According to r2SCAN, Zr₆PdZn [I4/mmm] has a worst-axis resistivity scaling figure of merit ρ0 × λ of 29.6 ×10⁻¹⁶ Ω m². At the r2SCAN level, Nb₂Cr₃Al [R-3m] shows a worst-axis resistivity scaling figure of merit ρ0 × λ of 15.3 ×10⁻¹⁶ Ω m².